Relaxed structures from a DFT study of an O vacancy near the interface of amorphous La2O3 on amorphous SiO2

They can include metastable forms and reference structures, such as a clean host or a free molecule. Learned potentials proposed many of the starting structures, and made any amorphous part.

A periodic cell (La36O123Si35, charge -1, net moment 1 μB), relaxed in r2SCAN:
194
Lattice="11 0 0 0 11 0 0 0 26.0342" pbc="T T T"
O 5.607 7.918 0.199
La 4.835 10.27 0.172
La 1.227 0.781 0.443
O 0.961 8.018 0.431
O 7.301 10.828 0.671
O 2.651 3.212 0.782
O 9.899 0.293 0.92
La 8.634 2.957 0.862
O 0.064 3.319 0.851
La 10.357 6.194 0.979
O 2.916 10.468 1.145
La 2.896 6.799 1.363
O 6.215 3.052 1.568
La 7.27 8.461 2.333
O 8.584 4.816 2.363
O 5.287 10.194 2.43
O 9.587 7.917 2.465
O 1.028 5.793 2.637
O 4.061 5.374 2.819
O 1.203 0.928 2.874
O 8.717 1.952 2.925
La 2.311 3.571 3.22
La 6.303 4.769 3.208
La 6.496 1.025 3.346
La 10.014 0.026 3.449
O 2.777 8.139 3.37
La 3.02 10.602 3.507
O 4.131 2.01 3.661
O 6.348 7.117 3.91
O 7.884 9.993 3.905
La 0.302 7.509 4.093
La 9.469 3.743 4.517
O 0.678 3.265 4.931
La 4.028 6.897 4.904
O 6.822 3.172 4.972
O 0.415 9.789 5.07
O 3.315 4.529 5.397
O 9.435 1.28 5.477
O 10.172 5.844 5.541
O 6.035 0.424 5.656
La 4.523 2.582 5.844
O 2.974 0.548 5.932
O 1.89 7.175 5.953
La 7.284 9.157 6.066
La 0.718 1.221 6.296
O 5.084 8.39 6.602
La 1.302 4.985 6.65
La 7.766 1.791 6.877
O 9.419 3.561 7.339
O 9.179 8.495 7.315
La 0.683 8.665 7.292
La 4.355 10.432 7.382
La 9.029 5.956 7.784
O 1.493 2.886 7.864
O 7.188 10.737 8.102
O 4.856 1.756 8.198
O 10.803 0.374 8.279
O 0.191 6.539 8.265
O 2.645 9.137 8.457
O 2.841 5.527 8.828
La 4.388 7.196 9.042
La 3.24 3.258 9.328
La 9.223 10.035 9.272
La 10.428 2.789 9.358
La 6.002 0.897 9.961
O 9.466 4.952 9.998
O 4.967 9.73 9.991
O 8.584 1.425 10.101
La 0.931 6.158 10.406
O 0.153 8.933 10.515
O 1.239 3.725 10.671
La 2.402 9.867 10.677
O 3.026 1.291 10.849
O 5.723 6.712 11.033
O 2.934 7.475 11.071
O 6.513 2.807 11.499
O 8.455 10.053 11.573
O 4.064 3.991 11.652
La 7.962 5.425 11.675
La 6.438 8.808 11.658
O 5.913 0.171 12.421
La 8.407 1.285 12.381
Si 5.398 3.476 12.447
La 2.12 2.654 12.502
O 10.768 6.441 12.649
O 0.001 1.591 12.736
La 4.102 6.279 12.738
La 10.187 8.832 12.665
O 1.548 9.714 12.994
O 8.875 3.641 13.12
O 5.983 4.769 13.191
O 1.922 5.055 13.329
O 8.102 7.509 13.311
O 4.763 2.328 13.491
Si 5.105 0.738 13.682
O 5.614 7.852 13.843
O 3.665 0.036 13.95
Si 0.592 5.782 13.876
O 9.742 10.797 14.081
Si 10.78 0.999 14.246
Si 2.231 10.328 14.295
Si 7.069 7.755 14.542
Si 9.444 3.716 14.619
O 10.648 4.8 14.769
O 1.258 0.545 14.867
O 6.136 0.595 14.936
O 1.023 7.03 14.904
O 10.053 2.248 15.07
O 7.372 9.221 15.23
O 2.555 9.123 15.354
O 3.556 6.53 15.455
O 8.211 4.141 15.619
O 7.309 6.67 15.74
Si 2.281 7.578 15.748
Si 6.732 10.494 15.966
O 5.596 4.803 16.209
Si 7.199 5.177 16.341
Si 4.21 5.518 16.603
O 7.864 0.22 16.862
O 3.056 4.424 16.943
O 5.479 10.05 16.901
O 2.121 7.548 17.365
O 1.004 2.882 17.721
O 7.601 5.14 17.937
O 4.455 6.467 17.896
Si 8.337 1.118 18.101
O 9.945 1.318 18.091
O 7.607 2.562 18.128
Si 2.391 3.581 18.155
Si 3.324 7.493 18.465
Si 5.229 9.883 18.48
O 3.463 2.447 18.57
Si 10.786 2.544 18.74
O 3.957 8.938 18.719
Si 8.158 3.916 18.846
O 9.786 3.82 18.872
O 6.588 9.238 19.112
O 4.891 0.311 19.17
O 1.954 4.521 19.41
O 7.955 0.434 19.509
Si 3.798 1.358 19.719
O 2.784 6.935 19.855
Si 7.614 9.992 20.116
O 2.457 0.563 20.165
O 0.369 2.144 20.209
O 7.663 3.975 20.385
O 9.017 9.225 20.369
Si 2.489 5.519 20.563
Si 1.142 0.975 21.041
O 4.407 2.189 20.969
O 3.838 4.831 21.117
O 0.111 10.746 21.175
O 0.243 8.141 21.31
Si 10.249 9.407 21.428
O 6.758 10.217 21.458
O 1.465 5.884 21.771
Si 4.414 3.532 21.874
Si 7.487 3.743 21.976
O 5.909 3.859 22.334
Si 1.28 7.418 22.325
O 2.769 8.105 22.274
O 1.698 1.481 22.472
O 7.99 2.271 22.49
O 8.243 4.908 22.784
O 9.556 9.465 22.879
Si 6.242 10.084 22.953
O 4.691 9.666 23.128
O 3.536 3.273 23.21
Si 3.811 8.337 23.471
O 6.337 0.52 23.687
O 4.837 7.129 23.731
O 7.123 8.974 23.722
Si 2.476 2.122 23.751
O 0.796 7.622 23.845
Si 7.542 1.615 23.926
O 8.972 7.101 23.959
Si 8.704 8.676 23.988
Si 8.316 5.629 24.237
O 1.319 2.899 24.611
O 8.756 0.804 24.66
O 3.339 1.239 24.779
O 0.871 10.169 24.817
O 6.995 2.734 24.91
O 6.837 5.897 24.853
O 3.012 8.585 24.877
Si 1.302 8.672 25.046
Si 5.464 6.681 25.191
O 9.17 4.873 25.334
O 9.018 9.238 25.469
La 4.859 3.307 25.828
O 1.416 5.388 25.845
O 4.491 5.581 25.846
Si 1.338 3.816 26.014
Si 8.738 10.78 25.982

A periodic cell (La36O123Si35, net moment 2 μB), relaxed in r2SCAN:
194
Lattice="11 0 0 0 11 0 0 0 26.0342" pbc="T T T"
La 4.837 10.276 0.137
O 5.617 7.92 0.208
La 1.237 0.781 0.428
O 0.968 8.021 0.435
O 7.308 10.848 0.683
O 2.673 3.235 0.794
O 9.906 0.308 0.919
La 8.648 2.966 0.858
O 0.085 3.333 0.878
La 10.372 6.201 0.969
O 2.927 10.467 1.134
La 2.905 6.815 1.359
O 6.226 3.084 1.584
La 7.279 8.464 2.301
O 8.591 4.828 2.383
O 5.297 10.191 2.414
O 9.596 7.924 2.472
O 1.051 5.793 2.651
O 1.214 0.922 2.882
O 8.722 1.956 2.929
O 4.105 5.428 2.852
La 2.305 3.579 3.208
La 6.331 4.786 3.213
La 6.503 1.025 3.299
La 10.027 0.025 3.429
O 2.778 8.15 3.387
La 3.049 10.608 3.483
O 4.127 1.997 3.64
O 7.892 10.009 3.857
O 6.411 7.212 4.022
La 0.303 7.505 4.094
La 9.478 3.725 4.518
O 0.694 3.256 4.934
La 4.024 6.902 4.902
O 6.805 3.181 4.992
O 0.378 9.767 5.115
O 3.338 4.535 5.416
O 9.453 1.273 5.465
O 6.043 0.367 5.634
O 10.174 5.828 5.565
La 4.514 2.56 5.811
O 3.003 0.54 5.953
O 1.893 7.176 5.973
La 7.269 9.094 5.95
La 0.729 1.191 6.285
La 1.313 4.978 6.649
O 5.129 8.337 6.693
La 7.767 1.732 6.852
O 9.08 8.421 7.331
La 0.67 8.651 7.304
O 9.346 3.55 7.352
La 4.409 10.427 7.391
La 9.026 5.941 7.776
O 1.453 2.868 7.866
O 7.156 10.734 8.125
O 4.926 1.833 8.182
O 10.774 0.342 8.259
O 0.176 6.509 8.271
O 2.646 9.136 8.441
O 2.838 5.502 8.82
La 4.333 7.218 9.047
La 3.206 3.228 9.319
La 9.195 10.019 9.262
La 10.4 2.776 9.351
La 6.01 0.9 9.966
O 9.431 4.952 10.008
O 4.949 9.732 9.997
O 8.577 1.405 10.108
La 0.919 6.134 10.418
O 0.136 8.911 10.505
O 1.214 3.71 10.663
La 2.379 9.878 10.664
O 3.002 1.289 10.823
O 5.748 6.727 10.975
O 2.925 7.468 11.053
O 6.521 2.817 11.473
O 4.063 3.991 11.623
O 8.447 10.03 11.567
La 8.01 5.426 11.75
La 6.418 8.818 11.678
O 5.92 0.18 12.421
La 8.408 1.27 12.396
Si 5.4 3.479 12.418
La 2.113 2.657 12.502
O 10.714 6.417 12.641
O 0.005 1.596 12.747
La 4.104 6.274 12.723
La 10.19 8.835 12.674
O 1.546 9.721 12.976
O 8.874 3.621 13.138
O 5.985 4.775 13.159
O 1.907 5.076 13.268
O 8.097 7.524 13.31
O 4.763 2.336 13.465
Si 5.104 0.748 13.68
O 5.61 7.84 13.831
O 3.661 0.045 13.929
Si 0.579 5.778 13.857
O 9.743 10.794 14.067
Si 10.784 0.993 14.255
Si 2.235 10.323 14.283
Si 7.062 7.762 14.548
Si 9.451 3.702 14.639
O 10.669 4.774 14.759
O 1.258 0.529 14.868
O 6.129 0.61 14.935
O 1.018 7.033 14.868
O 10.051 2.232 15.085
O 7.35 9.235 15.218
O 2.569 9.106 15.321
O 3.545 6.507 15.429
O 8.222 4.153 15.624
O 7.311 6.675 15.736
Si 2.279 7.565 15.726
Si 6.727 10.511 15.972
O 5.6 4.806 16.195
Si 7.2 5.183 16.349
Si 4.207 5.509 16.592
O 7.871 0.235 16.85
O 3.06 4.41 16.936
O 5.48 10.072 16.91
O 2.115 7.541 17.34
O 1 2.885 17.723
O 7.596 5.146 17.942
O 4.449 6.472 17.875
Si 8.336 1.123 18.103
O 9.943 1.323 18.1
O 7.606 2.568 18.132
Si 2.393 3.575 18.154
Si 3.315 7.494 18.448
Si 5.222 9.886 18.488
O 3.46 2.437 18.57
Si 10.784 2.55 18.747
O 3.945 8.941 18.696
O 9.784 3.827 18.875
Si 8.157 3.922 18.852
O 6.577 9.233 19.121
O 4.885 0.306 19.192
O 1.964 4.519 19.407
O 7.942 0.43 19.501
Si 3.792 1.359 19.73
O 2.78 6.938 19.839
Si 7.608 9.991 20.118
O 2.452 0.566 20.182
O 0.368 2.154 20.216
O 7.66 3.985 20.392
O 9.014 9.23 20.378
Si 2.49 5.525 20.556
O 4.399 2.2 20.975
Si 1.136 0.984 21.052
O 3.841 4.846 21.122
O 0.1 10.761 21.193
O 0.248 8.155 21.314
Si 10.247 9.414 21.435
O 6.759 10.222 21.465
O 1.464 5.889 21.763
Si 4.413 3.545 21.877
Si 7.486 3.751 21.981
O 5.908 3.864 22.346
Si 1.283 7.421 22.32
O 2.777 8.102 22.275
O 1.693 1.494 22.484
O 7.988 2.278 22.495
O 8.243 4.911 22.797
O 9.559 9.459 22.892
Si 6.245 10.087 22.957
O 4.694 9.669 23.146
O 3.538 3.287 23.219
Si 3.817 8.333 23.471
O 6.34 0.522 23.7
O 4.849 7.129 23.738
O 7.123 8.979 23.735
Si 2.48 2.133 23.754
O 0.802 7.621 23.845
Si 7.547 1.618 23.927
O 8.968 7.102 23.995
Si 8.703 8.678 24.001
Si 8.315 5.626 24.25
O 1.326 2.904 24.631
O 8.763 0.809 24.661
O 3.344 1.25 24.786
O 0.879 10.168 24.822
O 7.007 2.732 24.924
O 6.834 5.878 24.875
O 3.018 8.578 24.882
Si 1.308 8.668 25.044
Si 5.469 6.683 25.197
O 9.174 4.872 25.349
O 9.013 9.245 25.485
La 4.875 3.323 25.811
O 1.424 5.398 25.857
O 4.486 5.593 25.86
Si 1.353 3.825 26.026
Si 8.742 10.792 25.984

A periodic cell (La36O123Si35, charge -2, net moment 2 μB), relaxed in r2SCAN:
194
Lattice="11 0 0 0 11 0 0 0 26.0342" pbc="T T T"
La 4.823 10.314 0.182
O 5.64 7.857 0.258
O 0.973 8.024 0.434
La 1.291 0.785 0.459
O 7.39 10.703 0.733
O 2.651 3.222 0.793
O 9.961 0.298 0.886
La 8.678 3.007 0.86
O 0.082 3.373 0.868
La 10.396 6.224 0.994
O 2.874 10.348 1.167
La 2.947 6.837 1.359
O 6.346 3.215 1.626
La 7.269 8.503 2.303
O 8.675 4.871 2.399
O 9.623 7.985 2.479
O 5.294 10.128 2.475
O 1.084 5.812 2.648
O 1.238 0.948 2.892
O 8.741 1.948 2.889
O 4.147 5.468 2.874
La 6.461 1.067 3.211
La 2.346 3.593 3.224
La 6.387 4.848 3.239
La 10.018 0.012 3.408
O 2.773 8.146 3.406
La 3.049 10.591 3.5
O 4.157 2.068 3.667
O 7.893 10.034 3.877
O 6.463 7.273 4.105
La 0.324 7.522 4.094
La 9.51 3.731 4.499
O 0.724 3.277 4.933
La 4.025 6.904 4.922
O 6.862 3.206 4.966
O 0.433 9.793 5.085
O 9.51 1.3 5.416
O 3.333 4.544 5.424
O 10.189 5.835 5.54
O 6.037 0.426 5.629
La 4.575 2.598 5.833
O 3.014 0.565 5.931
La 7.241 9.032 5.92
O 1.895 7.181 5.982
La 0.756 1.212 6.262
La 1.307 4.988 6.651
O 5.067 8.356 6.66
La 7.807 1.708 6.792
O 9.393 3.556 7.323
O 9.135 8.466 7.259
La 0.668 8.675 7.29
La 4.401 10.448 7.37
La 9.02 5.947 7.76
O 1.468 2.878 7.874
O 7.141 10.768 8.135
O 10.708 0.386 8.215
O 4.845 1.788 8.208
O 0.17 6.542 8.266
O 2.63 9.182 8.441
O 2.824 5.525 8.83
La 4.367 7.209 9.029
La 9.165 10.01 9.225
La 10.399 2.774 9.322
La 3.215 3.254 9.323
La 6.003 0.913 9.95
O 9.448 4.942 9.989
O 4.943 9.733 10.003
O 8.569 1.434 10.113
La 0.903 6.147 10.398
O 0.134 8.96 10.482
O 1.211 3.727 10.673
La 2.392 9.872 10.662
O 2.986 1.295 10.851
O 5.687 6.707 11.037
O 2.903 7.477 11.062
O 6.493 2.822 11.501
O 8.426 10.059 11.549
La 7.931 5.427 11.64
La 6.42 8.807 11.643
O 4.041 3.989 11.655
O 5.904 0.176 12.43
La 8.391 1.29 12.367
La 2.09 2.657 12.494
Si 5.375 3.481 12.453
La 10.157 8.835 12.621
O 10.978 1.585 12.736
La 4.077 6.284 12.725
O 10.766 6.451 12.655
O 1.522 9.705 12.989
O 8.853 3.649 13.118
O 5.954 4.773 13.201
O 1.906 5.051 13.347
O 8.084 7.508 13.314
O 4.745 2.328 13.496
Si 5.081 0.737 13.682
O 5.591 7.848 13.846
O 3.636 0.038 13.938
Si 0.577 5.785 13.884
O 9.714 10.792 14.077
Si 10.753 0.991 14.243
Si 2.205 10.324 14.285
Si 7.048 7.75 14.539
Si 9.423 3.717 14.614
O 10.625 4.803 14.772
O 1.229 0.534 14.868
O 1.008 7.024 14.925
O 6.088 0.585 14.956
O 10.032 2.247 15.066
O 7.346 9.215 15.235
O 2.54 9.124 15.351
O 3.544 6.534 15.46
O 8.194 4.136 15.625
O 7.289 6.667 15.743
Si 2.27 7.581 15.753
Si 6.7 10.482 15.972
O 5.579 4.797 16.212
Si 7.182 5.173 16.342
Si 4.199 5.523 16.604
O 7.833 0.211 16.867
O 5.459 10.027 16.918
O 3.044 4.433 16.954
O 2.119 7.56 17.372
O 0.995 2.887 17.706
O 7.575 5.131 17.942
O 4.452 6.474 17.896
Si 8.32 1.11 18.098
O 9.928 1.319 18.061
O 7.586 2.552 18.131
Si 2.383 3.577 18.157
Si 3.317 7.49 18.476
Si 5.221 9.875 18.501
O 3.455 2.437 18.558
Si 10.768 2.545 18.712
O 9.769 3.821 18.84
Si 8.141 3.907 18.845
O 3.951 8.93 18.754
O 6.584 9.238 19.13
O 4.884 0.308 19.178
O 1.949 4.499 19.426
O 7.963 0.426 19.512
Si 3.791 1.361 19.721
O 2.772 6.914 19.853
Si 7.622 9.987 20.128
O 2.446 0.576 20.168
O 0.344 2.145 20.179
O 7.67 3.952 20.391
O 9.026 9.211 20.355
Si 2.48 5.505 20.577
Si 1.121 0.991 21.029
O 4.406 2.197 20.959
O 3.833 4.828 21.134
O 0.103 10.752 21.146
O 0.272 8.152 21.306
Si 10.26 9.404 21.416
O 6.781 10.212 21.476
O 1.446 5.874 21.773
Si 4.415 3.526 21.889
Si 7.495 3.712 21.986
O 5.916 3.845 22.33
Si 1.289 7.412 22.336
O 2.797 8.054 22.287
O 1.644 1.532 22.452
O 7.987 2.234 22.491
O 8.266 4.864 22.79
O 9.562 9.476 22.859
Si 6.246 10.083 22.971
O 4.704 9.631 23.117
O 3.537 3.251 23.214
Si 3.832 8.303 23.494
O 6.31 0.529 23.691
Si 2.442 2.132 23.747
O 4.854 7.103 23.782
O 0.789 7.634 23.845
O 7.144 9.003 23.756
Si 7.549 1.589 23.941
O 8.964 7.098 23.863
Si 8.726 8.671 23.973
Si 8.336 5.631 24.223
O 1.312 2.94 24.612
O 8.74 0.733 24.652
O 3.258 1.19 24.745
O 6.867 5.886 24.847
O 0.88 10.178 24.813
O 7.058 2.729 24.925
O 3.01 8.571 24.876
Si 1.309 8.683 25.051
Si 5.484 6.627 25.242
O 9.223 4.924 25.327
O 9.097 9.191 25.454
La 4.896 3.169 25.906
O 1.45 5.419 25.855
O 4.518 5.524 25.893
Si 1.358 3.847 26.021
Si 8.795 10.729 25.988

A periodic cell (La36O123Si35), relaxed in r2SCAN:
194
Lattice="11 0 0 0 11 0 0 0 26.0342" pbc="T T T"
La 4.836 10.276 0.139
O 5.617 7.921 0.208
La 1.236 0.782 0.428
O 0.967 8.021 0.435
O 7.308 10.848 0.685
O 2.672 3.235 0.793
O 9.906 0.307 0.919
La 8.647 2.966 0.858
O 0.084 3.334 0.876
La 10.372 6.2 0.968
O 2.926 10.468 1.136
La 2.904 6.813 1.357
O 6.226 3.083 1.584
La 7.28 8.463 2.302
O 8.591 4.827 2.383
O 5.297 10.19 2.415
O 9.596 7.923 2.471
O 1.052 5.792 2.65
O 1.214 0.926 2.881
O 8.721 1.956 2.928
O 4.105 5.426 2.85
La 2.307 3.578 3.207
La 6.331 4.785 3.214
La 6.503 1.023 3.3
La 10.028 0.025 3.429
O 2.778 8.15 3.383
La 3.046 10.607 3.484
O 4.128 1.997 3.639
O 7.893 10.007 3.86
O 6.412 7.21 4.021
La 0.304 7.505 4.091
La 9.48 3.726 4.519
O 0.697 3.257 4.935
La 4.024 6.904 4.899
O 6.806 3.183 4.995
O 0.389 9.771 5.108
O 3.344 4.537 5.418
O 9.456 1.275 5.463
O 6.045 0.37 5.635
O 10.179 5.827 5.561
La 4.516 2.559 5.81
O 3.006 0.544 5.955
O 1.894 7.176 5.969
La 7.267 9.087 5.952
La 0.73 1.193 6.287
La 1.317 4.979 6.648
O 5.119 8.345 6.683
La 7.77 1.728 6.851
O 9.095 8.427 7.319
La 0.673 8.653 7.299
O 9.344 3.55 7.354
La 4.41 10.429 7.392
La 9.033 5.946 7.775
O 1.452 2.869 7.868
O 7.154 10.731 8.124
O 4.935 1.844 8.183
O 10.767 0.347 8.258
O 0.183 6.511 8.271
O 2.645 9.14 8.443
O 2.848 5.501 8.819
La 4.338 7.219 9.05
La 3.205 3.226 9.32
La 9.194 10.017 9.26
La 10.398 2.776 9.351
La 6.01 0.9 9.966
O 9.431 4.955 10.009
O 4.946 9.733 9.999
O 8.574 1.404 10.109
La 0.922 6.134 10.42
O 0.131 8.91 10.508
O 1.214 3.711 10.664
La 2.377 9.877 10.665
O 3.002 1.288 10.823
O 5.733 6.727 10.992
O 2.919 7.47 11.054
O 6.519 2.817 11.474
O 4.061 3.989 11.626
O 8.448 10.026 11.568
La 8.002 5.423 11.745
La 6.415 8.819 11.677
O 5.92 0.18 12.422
La 8.407 1.268 12.396
Si 5.397 3.478 12.421
La 2.112 2.657 12.503
O 10.716 6.42 12.642
O 0.004 1.595 12.746
La 4.101 6.274 12.727
La 10.192 8.836 12.677
O 1.545 9.721 12.979
O 8.873 3.622 13.134
O 5.983 4.773 13.163
O 1.904 5.074 13.272
O 8.095 7.52 13.304
O 4.762 2.334 13.468
Si 5.104 0.747 13.682
O 5.609 7.841 13.833
O 3.661 0.043 13.929
Si 0.577 5.778 13.859
O 9.743 10.794 14.07
Si 10.784 0.995 14.255
Si 2.234 10.324 14.285
Si 7.063 7.76 14.545
Si 9.448 3.703 14.636
O 10.665 4.776 14.759
O 1.258 0.532 14.868
O 6.129 0.607 14.937
O 1.017 7.033 14.87
O 10.05 2.233 15.083
O 7.355 9.234 15.214
O 2.566 9.108 15.325
O 3.544 6.509 15.432
O 8.218 4.151 15.621
O 7.313 6.674 15.734
Si 2.277 7.566 15.729
Si 6.728 10.507 15.971
O 5.599 4.808 16.195
Si 7.2 5.182 16.347
Si 4.206 5.51 16.594
O 7.871 0.231 16.851
O 3.06 4.411 16.936
O 5.482 10.063 16.908
O 2.114 7.542 17.343
O 1 2.883 17.722
O 7.597 5.144 17.94
O 4.448 6.472 17.876
Si 8.336 1.122 18.102
O 9.944 1.321 18.098
O 7.606 2.567 18.131
Si 2.392 3.576 18.155
Si 3.315 7.495 18.45
Si 5.223 9.884 18.487
O 3.46 2.441 18.573
Si 10.784 2.549 18.745
O 3.945 8.941 18.699
O 9.784 3.826 18.874
Si 8.157 3.921 18.851
O 6.577 9.233 19.123
O 4.886 0.308 19.185
O 1.959 4.522 19.405
O 7.944 0.43 19.502
Si 3.794 1.358 19.729
O 2.781 6.938 19.842
Si 7.608 9.992 20.119
O 2.454 0.566 20.181
O 0.369 2.152 20.214
O 7.661 3.983 20.39
O 9.012 9.23 20.381
Si 2.489 5.524 20.556
O 4.403 2.197 20.976
Si 1.137 0.983 21.051
O 3.838 4.841 21.12
O 0.102 10.759 21.192
O 0.247 8.153 21.315
Si 10.247 9.414 21.436
O 6.758 10.227 21.465
O 1.464 5.889 21.764
Si 4.414 3.542 21.876
Si 7.485 3.751 21.98
O 5.908 3.866 22.344
Si 1.283 7.421 22.321
O 2.776 8.103 22.276
O 1.693 1.493 22.483
O 7.987 2.278 22.495
O 8.243 4.911 22.796
O 9.56 9.461 22.893
Si 6.245 10.087 22.958
O 4.694 9.669 23.147
O 3.539 3.284 23.219
Si 3.817 8.333 23.472
O 6.34 0.521 23.702
O 4.848 7.13 23.737
O 7.123 8.978 23.731
Si 2.481 2.132 23.754
O 0.802 7.62 23.846
Si 7.546 1.618 23.928
O 8.969 7.103 23.993
Si 8.703 8.679 24
Si 8.315 5.627 24.249
O 1.326 2.903 24.63
O 8.763 0.811 24.663
O 3.343 1.249 24.786
O 0.878 10.168 24.823
O 7.006 2.733 24.924
O 6.836 5.88 24.875
O 3.018 8.578 24.883
Si 1.307 8.668 25.044
Si 5.47 6.683 25.196
O 9.175 4.872 25.347
O 9.011 9.245 25.485
La 4.874 3.323 25.811
O 1.424 5.398 25.855
O 4.487 5.593 25.858
Si 1.352 3.825 26.024
Si 8.742 10.792 25.984

A periodic cell (La36O123Si35, charge +2), relaxed in HSE06:
194
Lattice="11 0 0 0 11 0 0 0 26.0342" pbc="T T T"
La 4.84 10.229 0.117
O 5.626 7.895 0.245
La 1.234 0.765 0.384
O 1.002 7.968 0.44
O 7.317 10.819 0.718
La 8.649 2.941 0.845
O 2.677 3.235 0.798
O 9.908 0.292 0.944
O 0.088 3.304 0.881
La 10.389 6.17 0.935
O 2.949 10.512 1.124
La 2.903 6.736 1.335
O 6.212 3.05 1.589
La 7.32 8.45 2.279
O 8.602 4.769 2.413
O 5.294 10.169 2.408
O 9.588 7.845 2.459
O 1.067 5.74 2.651
O 1.222 0.935 2.879
O 4.131 5.429 2.913
O 8.701 1.947 2.957
La 6.486 0.974 3.227
La 2.295 3.519 3.17
La 6.331 4.71 3.169
O 2.773 8.13 3.349
La 10.047 0.064 3.428
La 3.047 10.594 3.421
O 4.107 1.945 3.63
O 7.919 10.015 3.822
La 0.35 7.503 4.029
O 6.469 7.31 4.133
La 9.541 3.733 4.452
La 4.026 6.9 4.848
O 0.747 3.282 4.938
O 6.74 3.204 5.018
O 0.36 9.725 5.098
O 9.54 1.329 5.496
O 3.441 4.545 5.533
O 6.028 0.277 5.631
O 10.184 5.807 5.588
La 4.49 2.506 5.773
La 7.241 9.028 5.834
O 1.919 7.162 5.912
O 3.007 0.515 6.026
La 0.756 1.18 6.329
La 1.372 5.002 6.62
La 7.742 1.742 6.739
O 5.197 8.254 6.82
La 0.716 8.672 7.262
O 8.94 8.383 7.43
La 4.461 10.411 7.397
O 9.091 3.588 7.462
La 9.08 6.003 7.691
O 1.24 2.906 7.93
O 4.905 1.919 8.196
O 0.033 10.918 8.177
O 7.199 10.893 8.192
O 0.197 6.477 8.25
O 2.704 9.047 8.461
O 2.907 5.502 8.83
La 4.314 7.279 9.066
La 9.222 10.07 9.229
La 3.067 3.2 9.311
La 10.269 3.026 9.429
La 6.042 0.96 9.935
O 9.319 5.157 10.026
O 4.922 9.854 10.01
O 8.744 1.391 10.188
La 0.955 6.246 10.42
O 0.099 8.777 10.558
La 2.311 9.949 10.615
O 1.139 3.834 10.688
O 2.806 1.324 10.803
O 6.09 6.838 10.782
O 3.045 7.508 11.097
O 6.521 2.855 11.422
O 8.385 9.882 11.482
O 4.037 4.006 11.561
La 6.303 8.901 11.749
La 7.983 5.46 11.867
Si 5.371 3.491 12.349
O 5.949 0.256 12.436
La 8.419 1.251 12.415
La 2.052 2.72 12.502
O 10.71 6.449 12.64
La 10.194 8.845 12.713
O 10.996 1.656 12.777
La 4.062 6.257 12.789
O 1.527 9.767 12.924
O 8.821 3.583 13.147
O 5.94 4.808 13.075
O 1.916 5.142 13.265
O 8.075 7.554 13.294
O 4.738 2.376 13.419
Si 5.086 0.798 13.684
O 5.597 7.788 13.822
O 3.645 0.068 13.868
Si 0.565 5.803 13.86
O 9.736 10.822 14.008
Si 2.225 10.339 14.244
Si 10.778 1.016 14.264
Si 9.427 3.692 14.642
Si 7.05 7.779 14.554
O 10.668 4.743 14.695
O 1.242 0.522 14.857
O 0.979 7.044 14.884
O 6.062 0.644 14.963
O 10.017 2.225 15.099
O 2.562 9.098 15.244
O 7.285 9.281 15.163
O 3.507 6.505 15.418
O 8.216 4.199 15.609
O 7.336 6.706 15.736
Si 2.257 7.581 15.725
Si 6.688 10.54 15.985
O 5.601 4.866 16.174
Si 7.202 5.215 16.367
Si 4.192 5.524 16.598
O 7.857 0.259 16.825
O 3.072 4.407 16.938
O 5.476 10.069 16.936
O 2.109 7.595 17.329
O 0.994 2.898 17.717
O 7.595 5.144 17.949
O 4.426 6.503 17.858
Si 8.334 1.125 18.098
O 9.938 1.332 18.079
O 7.604 2.568 18.151
Si 2.397 3.562 18.152
O 3.452 2.408 18.542
Si 3.298 7.518 18.451
Si 5.221 9.885 18.518
Si 10.781 2.551 18.741
O 3.938 8.951 18.719
O 9.782 3.826 18.878
Si 8.159 3.92 18.867
O 6.571 9.218 19.14
O 4.891 0.306 19.212
O 1.99 4.497 19.413
O 7.955 0.398 19.477
Si 3.788 1.358 19.725
O 2.751 6.934 19.821
Si 7.62 9.972 20.119
O 2.454 0.567 20.189
O 0.363 2.139 20.203
O 7.671 3.986 20.408
O 9.023 9.216 20.393
Si 2.495 5.522 20.55
Si 1.132 0.978 21.045
O 4.382 2.227 20.956
O 3.854 4.873 21.129
O 0.102 10.755 21.203
O 0.273 8.154 21.323
Si 10.262 9.403 21.439
O 6.78 10.221 21.47
O 1.469 5.878 21.758
Si 4.413 3.559 21.864
Si 7.486 3.748 21.992
Si 1.304 7.406 22.317
O 2.805 8.07 22.285
O 5.909 3.852 22.352
O 1.684 1.493 22.481
O 7.986 2.278 22.523
O 8.239 4.904 22.821
O 9.586 9.43 22.905
Si 6.274 10.052 22.956
O 3.537 3.293 23.21
O 4.727 9.632 23.172
Si 3.839 8.301 23.479
O 6.375 0.473 23.727
Si 2.482 2.136 23.732
O 7.149 8.932 23.719
O 4.856 7.095 23.777
O 0.835 7.598 23.849
Si 7.551 1.6 23.94
Si 8.725 8.655 24.007
O 9.003 7.08 24.056
Si 8.325 5.611 24.27
O 1.328 2.883 24.635
O 8.771 0.826 24.708
O 3.35 1.27 24.776
O 6.857 5.872 24.913
O 3.041 8.563 24.892
O 0.89 10.126 24.864
O 6.994 2.696 24.951
Si 1.333 8.629 25.05
Si 5.488 6.661 25.227
O 9.166 4.84 25.375
O 9.008 9.244 25.49
La 4.866 3.289 25.754
O 1.422 5.369 25.861
O 4.526 5.558 25.903
Si 1.351 3.798 26.022
Si 8.746 10.78 26
